Calculated properties

α-cristobalite SiO2(101) with 4.9 single silanols per nm², reaction O-Cu(acac)* + HCOOH → O-Cu(O2CH)* + Hacac (co-reactant's ligand exchange; following O-H* + Cu(acac)2 → O-Cu(acac)* + Hacac; the grafted Cu is bonded to one O of the surface), 1.63 nm² cell by r2SCAN+rVV10 (remark: this method missed its lab check on barriers; a higher saddle may lie on the way) → activation barrier (from the adsorbed state) 1.13 eV, transition-state energy (relative to the separated reactants) 0.02 eV, reverse barrier (from the adsorbed products) 0.20 eV, overall barrier (largest rise from any state to a later one, desorption included) 2.11 eV